1. hexagonal Ba3 Fe2 O9 Rh1 [P6_3mc, #186]: HSE06 calculated E_g 1.01 eV
2. rhombohedral As3 Ir1 La8 Te4 [R-3m, #166]: r²SCAN+rVV10 calculated E_g 0.00 eV
3. monoclinic Fe2 I8 Na1 Tl1 [C2/m, #12]: HSE06 calculated E_g 2.05 eV
4. PbCdMn2Br8 [P2/m]: HSE06 calculated E_g 3.36 eV
5. monoclinic Ba2 P2 Pt1 [C2/m, #12]: HSE06 calculated E_g 0.00 eV
6. Tl2CdMnF6 [Fm-3m]: HSE06 calculated E_g 3.41 eV
7. monoclinic F5 Fe1 Sr1 [P2_1/c, #14]: r²SCAN+U calculated E_g 3.75 eV
8. Ti3NTe [Cmcm]: HSE06 calculated E_g 0.00 eV
9. trigonal Al1 Cl6 In2 K1 [P-3m1, #164]: HSE06 calculated E_g 4.52 eV
10. orthorhombic Ca4 S2 Sb1 [Cmcm, #63]: HSE06 calculated E_g 0.71 eV
11. hexagonal La3 Na1 S7 Si1 [P6_3, #173]: r²SCAN calculated E_g 2.40 eV
12. triclinic Ba1 Cr1 N4 Pu1 [P-1, #2]: HSE06 calculated E_g 1.84 eV
13. Th(AsO4)F [C2/m]: HSE06 calculated E_g 6.50 eV
14. orthorhombic Ca2 Pd2 Si1 [Fdd2, #43]: HSE06 calculated E_g 0.00 eV
15. monoclinic F6 K1 Pd1 Tl2 [P2_1/c, #14]: r²SCAN calculated E_g 1.25 eV
16. trigonal Br6 Cd1 K1 Sc1 [P-31c, #163]: HSE06 calculated E_g 4.28 eV
17. monoclinic Ag2 Cd1 S4 Sn1 [Pm, #6]: HSE06 calculated E_g 0.42 eV
18. monoclinic Cr1 F1 O1 [P2_1/m, #11]: HSE06 calculated E_g 3.48 eV
19. cubic Co4 In1 Y1 [F-43m, #216]: HSE06 calculated E_g 0.00 eV
20. orthorhombic Bi2 Cu1 In1 Se5 [Cmc2_1, #36]: HSE06 calculated E_g 0.88 eV
21. monoclinic Am1 O6 U2 [P2, #3]: HSE06 calculated E_g 1.18 eV
22. MgTiNi2 [P4/mmm]: r²SCAN calculated E_g 0.00 eV
23. tetragonal Al1 Cl4 F1 K2 [P4/mmm, #123]: HSE06 calculated E_g 6.28 eV
24. tetragonal F6 K1 Rb2 Zn1 [I4/m, #87]: HSE06 calculated E_g 0.89 eV